First-principles data

According to PET-MAD-S 1.6 (machine-learned potential), In₄Cu [#139] (remark: doubtful: it relaxed to a cell whose proportions differ from the given one's by over 8%) has a heat of formation of 0.04 eV atom⁻¹.